| formula | symmetry | case | theory | remark | result |
|---|---|---|---|---|---|
| zincblende GaAs | - | K interstitial defect, with the pure elements as reservoirs | r²SCAN with HSE06 band edges | a lower state may be missing; not checked against measurements | defect formation energy at mid-gap 2.45 eV; stable charge state q at midgap EF 1 e |
| w-InN | - | substitutional W impurity at the In site, with the pure elements as reservoirs | rev-vdW-DF2 with HSE06 band edges | an unsure finite-size correction; not checked against measurements | defect formation energy at mid-gap -3.51 eV; stable charge state q at midgap EF 3 e |
| zincblende AlAs | F4̄3m, no. 216 | substitutional Ru impurity at the Al site, with the pure elements as reservoirs | HSE06 hybrid DFT | a hybrid suits this metal reservoir poorly; not checked against measurements | defect formation energy at mid-gap 2.68 eV; stable charge state q at midgap EF 0.00 e; formation energy at the VBM for charge state +1 1.80 eV; formation energy at the VBM for charge state 0 2.68 eV; formation energy at the VBM for charge state -1 4.17 eV; formation energy at the VBM for charge state -2 6.24 eV |
| HfZrO₄ | Cmmm, no. 65 | substitutional Mg impurity at the Hf site, with the pure elements as reservoirs | r²SCAN with HSE06 band edges | not checked against measurements | defect formation energy at mid-gap 4.15 eV; stable charge state q at midgap EF -2 e |
| trigonal Te | - | W interstitial defect, with the pure elements as reservoirs | rev-vdW-DF2 with HSE06 band edges | an unsure finite-size correction; a lower state may be missing; not checked against measurements | defect formation energy at mid-gap 2.55 eV; stable charge state q at midgap EF 0.00 e |
| rutile TiO₂ | P4₂/mnm, no. 136 | substitutional Sc impurity at the Ti site, with the pure elements as reservoirs | rev-vdW-DF2 with HSE06 band edges | not checked against measurements | defect formation energy at mid-gap -0.01 eV; stable charge state q at midgap EF -1 e |
| alpha-Si₃N₄ | - | substitutional Cr impurity at the Si site, on the 6c site with 4 N neighbours at a mean 1.74 Å, with the pure elements as reservoirs | HSE06 hybrid DFT | a hybrid suits this metal reservoir poorly; not checked against measurements | defect formation energy at mid-gap 2.62 eV; stable charge state q at midgap EF -1 e; formation energy at the VBM for charge state +1 2.40 eV; formation energy at the VBM for charge state 0 2.75 eV; formation energy at the VBM for charge state -1 5.68 eV |
| 3R-MoS₂ | - | substitutional Ta impurity at the Mo site, with the pure elements as reservoirs | r²SCAN+rVV10 with HSE06 band edges | not checked against measurements | defect formation energy at mid-gap -1.16 eV; stable charge state q at midgap EF -1 e |
| Dy₂O₃ | Ia3̄, no. 206 | substitutional Hf impurity at the Dy site, on the 8a site with 6 O neighbours at a mean 2.28 Å, with the pure elements as reservoirs | r²SCAN with HSE06 band edges | a lower state may be missing; the guest's 4f shell is frozen; not checked against measurements | defect formation energy at mid-gap -0.99 eV; stable charge state q at midgap EF 1 e |
| romarchite (SnO) | - | substitutional Zn impurity at the Sn site, with the pure elements as reservoirs | HSE06 hybrid DFT | an unsure finite-size correction; not checked against measurements | defect formation energy at mid-gap 0.13 eV; stable charge state q at midgap EF 0.00 e; formation energy at the VBM for charge state 0 0.13 eV |
| zircon (ZrSiO₄) | - | substitutional As impurity at the O site, with the pure elements as reservoirs | HSE06 hybrid DFT | not checked against measurements | defect formation energy at mid-gap 9.33 eV; stable charge state q at midgap EF 1 e; formation energy at the VBM for charge state +3 0.53 eV; formation energy at the VBM for charge state +1 6.11 eV; formation energy at the VBM for charge state 0 9.47 eV; formation energy at the VBM for charge state -1 13.63 eV |
| Pb₂ZrTiO₆ | R3m, no. 160 | C interstitial defect, with the pure elements as reservoirs | rev-vdW-DF2 with HSE06 band edges | a lower state may be missing; not checked against measurements | defect formation energy at mid-gap 2.08 eV; stable charge state q at midgap EF 4 e |
| ZnTe | F4̄3m, no. 216 | substitutional I impurity at the Te site, with the pure elements as reservoirs | HSE06 hybrid DFT | not checked against measurements | defect formation energy at mid-gap 0.72 eV; stable charge state q at midgap EF 1 e; formation energy at the VBM for charge state +1 -0.44 eV; formation energy at the VBM for charge state -1 3.94 eV |
| monoclinic As2Se3 | P21/c | Sn on Se's site, on the 4e site with 2 As neighbours at a mean 2.41 Å, with the pure elements as reservoirs | rev-vdW-DF2 with HSE06 band edges | not checked against measurements | defect formation energy at mid-gap 0.95 eV; stable charge state q at midgap EF 0.00 e |
| beta-Ga2O3 | C2/m | interstitial K, with the pure elements as reservoirs | HSE06 hybrid DFT | a lower state may be missing; not checked against measurements | defect formation energy at mid-gap 3.27 eV; stable charge state q at midgap EF 1 e; formation energy at the VBM for charge state +1 1.16 eV |
| zinc-blende InP | F-43m | Te on P's site, with the pure elements as reservoirs | rev-vdW-DF2 with HSE06 band edges | not checked against measurements | defect formation energy at mid-gap 0.13 eV; stable charge state q at midgap EF 1 e |
| cuprite (Cu₂O) | - | substitutional Y impurity at the Cu site, with the pure elements as reservoirs | rev-vdW-DF2 with HSE06 band edges | not converged with the cell's size; not checked against measurements | defect formation energy at mid-gap -3.14 eV; stable charge state q at midgap EF 2 e |
| InAl₇N₈ | Cm, no. 8 | substitutional Zn impurity at the In site, an ordered alloy, with the pure elements as reservoirs | HSE06 hybrid DFT | a lower state may be missing; not checked against measurements | defect formation energy at mid-gap -0.15 eV; stable charge state q at midgap EF -1 e; formation energy at the VBM for charge state +1 1.10 eV; formation energy at the VBM for charge state 0 1.27 eV; formation energy at the VBM for charge state -1 2.12 eV |
| ZrO2 | Pca21 | Mg on Zr's site, with the pure elements as reservoirs | r²SCAN with HSE06 band edges | not checked against measurements | defect formation energy at mid-gap 4.25 eV; stable charge state q at midgap EF -2 e |
| bixbyite In₂O₃ | Ia3̄, no. 206 | substitutional Ag impurity at the In site, on the 24d site with 6 O neighbours at a mean 2.19 Å, with the pure elements as reservoirs | rev-vdW-DF2 with HSE06 band edges | not checked against measurements | defect formation energy at mid-gap 4.58 eV; stable charge state q at midgap EF 1 e |
| quartz (SiO₂) | P3₂21, no. 154 | substitutional B impurity at the Si site, with the pure elements as reservoirs | rev-vdW-DF2 with HSE06 band edges | not checked against measurements | defect formation energy at mid-gap 2.45 eV; stable charge state q at midgap EF -1 e |
| zinc-blende GaSb | F-43m | interstitial Si, with the pure elements as reservoirs | r²SCAN+rVV10 with HSE06 band edges | an unsure finite-size correction; a lower state may be missing; not checked against measurements | defect formation energy at mid-gap 3.40 eV; stable charge state q at midgap EF 2 e |
| In₃AlAs₄ | P4̄3m, no. 215 | substitutional N impurity at the As site, an ordered alloy, with the pure elements as reservoirs | HSE06 hybrid DFT | not checked against measurements | defect formation energy at mid-gap 1.41 eV; stable charge state q at midgap EF 0.00 e; formation energy at the VBM for charge state 0 1.41 eV |
| tungstenite (WS₂) | P6₃/mmc, no. 194 | substitutional Zr impurity at the W site, with the pure elements as reservoirs | rev-vdW-DF2 with HSE06 band edges | not checked against measurements | defect formation energy at mid-gap -1.36 eV; stable charge state q at midgap EF -2 e |
| polar orthorhombic HfO₂ | Pca2₁, no. 29 | N interstitial defect, with the pure elements as reservoirs | HSE06 hybrid DFT | a lower state may be missing; not checked against measurements | defect formation energy at mid-gap 4.52 eV; stable charge state q at midgap EF -1 e; formation energy at the VBM for charge state +3 -0.24 eV; formation energy at the VBM for charge state +2 1.20 eV; formation energy at the VBM for charge state +1 2.65 eV; formation energy at the VBM for charge state 0 4.87 eV |
| rocksalt MgO | - | substitutional Gd impurity at the Mg site, with the pure elements as reservoirs | HSE06 hybrid DFT | a lower state may be missing; the guest's 4f shell is frozen; not checked against measurements | defect formation energy at mid-gap 0.38 eV; stable charge state q at midgap EF 1 e; formation energy at the VBM for charge state +1 -2.89 eV |
| zincblende CdS | - | substitutional Zr impurity at the Cd site, with the pure elements as reservoirs | r²SCAN with HSE06 band edges | not checked against measurements | defect formation energy at mid-gap -2.26 eV; stable charge state q at midgap EF 2 e |
| wurtzite GaN | - | substitutional C impurity at the N site, with the pure elements as reservoirs | HSE06 hybrid DFT | not checked against measurements | defect formation energy at mid-gap 3.18 eV; stable charge state q at midgap EF -1 e; formation energy at the VBM for charge state +1 3.81 eV; formation energy at the VBM for charge state 0 4.00 eV; formation energy at the VBM for charge state -1 4.79 eV |
| α-GeSe | Pnma | Ru on Ge's site, with the pure elements as reservoirs | HSE06 hybrid DFT | a hybrid suits this metal reservoir poorly; not checked against measurements | defect formation energy at mid-gap 0.45 eV; stable charge state q at midgap EF 0.00 e; formation energy at the VBM for charge state 0 0.45 eV; formation energy at the VBM for charge state -1 1.45 eV; formation energy at the VBM for charge state -2 2.56 eV |
| FeSi-type RuSi | - | substitutional B impurity at the Si site, with the pure elements as reservoirs | HSE06 hybrid DFT | an unsure finite-size correction; not checked against measurements | defect formation energy at mid-gap 1.94 eV; stable charge state q at midgap EF -1 e; formation energy at the VBM for charge state -1 2.31 eV |
| cubic diamond (C) | - | K at a substitutional site, with the pure elements as reservoirs | r²SCAN with HSE06 band edges | not converged with the cell's size; not checked against measurements | defect formation energy at mid-gap 19.51 eV; stable charge state q at midgap EF 0.00 e |
| diamond-cubic Ge | - | As at a substitutional site, with the pure elements as reservoirs | rev-vdW-DF2 with HSE06 band edges | an unsure finite-size correction; not checked against measurements | defect formation energy at mid-gap 0.41 eV; stable charge state q at midgap EF 1 e |